Calculated properties

Task: estimate the r²SCAN result for the (10-10) surface of hexagonal Mg3Ir2RhGa3 (P-62m) (6.3 Å film).
Answer: density of states within about 0.2 eV of the Fermi energy 0.372 states/eV per atom

Q: What does GGA-PBEsol give for the (101) surface of tetragonal Nb2Si (I4/mcm) (5.9 Å film)?
A: The density of states within about 0.2 eV of the Fermi energy is 0.883 states/eV per atom.

Task: estimate the r²SCAN result for a (10-10) film of CoPd (about 9 Å thick ({211} on the underlying cubic axes)).
Answer: density of states within about 0.2 eV of the Fermi energy 1.025 states/eV per atom, spin polarisation of the electronic states near the Fermi level -63.68 % and largest local magnetic moment (spin contribution) 2.084 μB

Task: estimate the LDA result for a (001)-cut slab of Se (about 11 Å thick, with S for the outermost Se).
Answer: density of states within about 0.2 eV of the Fermi energy 0.312 states/eV per atom

Task: estimate the vdW-DF-cx result for the (010) surface of orthorhombic ScCoP (Pnma) (9.3 Å film).
Answer: density of states within about 0.2 eV of the Fermi energy 0.743 states/eV per atom

Q: What does TASK give for hexagonal TaNi3 (P6_3/mmc)?
A: The density of states within about 0.2 eV of the Fermi energy is 0.469 states/eV per atom.

Task: estimate the r2SCAN+SOC result for hexagonal Hf4C2AsS (P-6m2).
Answer: density of states within about 0.2 eV of the Fermi energy 0.332 states/eV per atom

Q: What does r2SCAN+SOC give for the (100) surface of tetragonal SrRhGa (P4/nmm) (8.7 Å film) (remark: doubtful)?
A: The density of states within about 0.2 eV of the Fermi energy is 0.465 states/eV per atom.

Q: What does r²SCAN give for the (100) surface of monoclinic Ag7In3 (C2/m) (21.9 Å film)?
A: The density of states within about 0.2 eV of the Fermi energy is 0.296 states/eV per atom.

Q: What does HSE06 give for a (010)-cut slab of CaPtGa2 (about 10 Å thick, with Eu for the outermost Ca)?
A: The density of states within about 0.2 eV of the Fermi energy is 0.400 states/eV per atom, the spin polarisation of the electronic states near the Fermi level is -3.97 % and the largest local magnetic moment (spin contribution) is 6.980 μB.

Q: What does HSE12s+SOC give for the (100) surface of tetragonal TiRh2Si (I4/mmm) (3.9 Å film)?
A: The density of states within about 0.2 eV of the Fermi energy is 0.601 states/eV per atom.

Q: What does WC give for a (001) film of Pt4NiCu4 (about 7 Å thick (on the ordered crystal's own axes), with Ag for the outermost Cu)?
A: The density of states within about 0.2 eV of the Fermi energy is 1.001 states/eV per atom.

Q: What does GGA-PBEsol give for WMnNi2 (I4/mmm)?
A: The density of states within about 0.2 eV of the Fermi energy is 0.771 states/eV per atom, the Fermi velocity averaged over the Fermi surface is 3.169 10⁵ m/s, the spin polarisation of the electronic states near the Fermi level is -19.98 %, the Hill shear modulus is 112.9 GPa, the Young's modulus (Voigt–Reuss–Hill average) is 295.4 GPa and the C11 is 322.1 GPa.

Q: What does HSE06 give for Be6NiZn (R-3m)?
A: The density of states within about 0.2 eV of the Fermi energy is 0.158 states/eV per atom.

Q: What does r²SCAN give for a two-dimensional (2D) nanosheet of monoclinic Hf3Ti2Se8Te2 (Cm) (2 layers)?
A: The density of states within about 0.2 eV of the Fermi energy is 0.206 states/eV per atom.

Task: estimate the PBEsol+U+SOC result for a (10-10)-cut slab of GdPdSb (about 8 Å thick, with Pt for the outermost Pd).
Answer: density of states within about 0.2 eV of the Fermi energy 0.402 states/eV per atom, largest local magnetic moment (spin contribution) 6.947 μB and magnitude of the largest atomic orbital magnetic moment 0.024 μB

Task: estimate the SCAN+rVV10 result for the (100) surface of tetragonal SrMnSb2 (P4/nmm) (6.5 Å film) (remark: not the ground state).
Answer: density of states within about 0.2 eV of the Fermi energy 0.517 states/eV per atom, spin polarisation of the electronic states near the Fermi level 42.37 % and largest local magnetic moment (spin contribution) 3.139 μB

Task: estimate the LDA result for the (10-10) surface of Hf2NiAsP (P63/mmc) (13.0 Å film).
Answer: density of states within about 0.2 eV of the Fermi energy 0.353 states/eV per atom

Task: estimate the r²SCAN result for the (001) surface of triclinic Ti4Nb2Mo (P-1) (12.1 Å film).
Answer: density of states within about 0.2 eV of the Fermi energy 1.345 states/eV per atom

Q: What does GGA-PBEsol give for the (100) surface of Zr3Ga7 (C2/m) (15.0 Å film)?
A: The density of states within about 0.2 eV of the Fermi energy is 0.410 states/eV per atom.

Q: What does r²SCAN give for a (110) film of GaAlGe (about 11 Å thick (on the ordered crystal's own axes), with Cd for the outermost Al)?
A: The density of states within about 0.2 eV of the Fermi energy is 0.336 states/eV per atom.

Q: What does r²SCAN give for a (001)-cut slab of NiCu3 (about 13 Å thick ({10-10} on the underlying hexagonal axes), with Fe for the outermost Cu)?
A: The density of states within about 0.2 eV of the Fermi energy is 0.529 states/eV per atom, the spin polarisation of the electronic states near the Fermi level is -36.87 % and the largest local magnetic moment (spin contribution) is 3.171 μB.

Q: What does AM05 give for tetragonal Au2Cu3 (I4/mmm)?
A: The density of states within about 0.2 eV of the Fermi energy is 0.297 states/eV per atom.

Task: estimate the r²SCAN result for the (11-20) surface of RuB (P-6m2) (7.1 Å film).
Answer: density of states within about 0.2 eV of the Fermi energy 0.480 states/eV per atom

Task: estimate the r²SCAN result for the (11-20) surface of rhombohedral CaMgAu2 (R-3m) (11.6 Å film).
Answer: density of states within about 0.2 eV of the Fermi energy 0.369 states/eV per atom

Task: estimate the HSE06 result for the (010) surface of AgCuNiSn (Ama2) (8.9 Å film) (remark: doubtful).
Answer: density of states within about 0.2 eV of the Fermi energy 0.342 states/eV per atom

Q: What does r²SCAN give for tetragonal TiCoNiZn (I-4m2)?
A: The density of states within about 0.2 eV of the Fermi energy is 0.441 states/eV per atom and the Fermi velocity averaged over the Fermi surface is 4.060 10⁵ m/s.

Task: estimate the vdW-DF2 result for half-Heusler MgPdSb.
Answer: density of states within about 0.2 eV of the Fermi energy 0.417 states/eV per atom and Fermi velocity averaged over the Fermi surface 7.982 10⁵ m/s

Task: estimate the r²SCAN result for the (110) surface of Hf2ZrIrN (Cmcm) (12.4 Å film).
Answer: density of states within about 0.2 eV of the Fermi energy 0.578 states/eV per atom

Task: estimate the rev-vdW-DF2 result for the (110) surface of LaYAgAl (P4mm) (10.1 Å film).
Answer: density of states within about 0.2 eV of the Fermi energy 0.939 states/eV per atom

Q: What does r²SCAN give for the (10-10) surface of trigonal SrPt2CuSi2 (P-3m1) (7.2 Å film)?
A: The density of states within about 0.2 eV of the Fermi energy is 0.481 states/eV per atom.

Q: What does GGA-PBEsol give for the (010) surface of orthorhombic TaRu3Co2Al4 (Amm2) (6.3 Å film)?
A: The density of states within about 0.2 eV of the Fermi energy is 0.767 states/eV per atom, the spin polarisation of the electronic states near the Fermi level is -4.29 % and the largest local magnetic moment (spin contribution) is 0.247 μB.